First-principles data

[PBEsol+D3(BJ)] Cd2Si2AsSb3 (C2, monoclinic) (remark: doubtful: it includes the strain energy of another functional's geometry): formation energy per atom = 0.12 eV atom⁻¹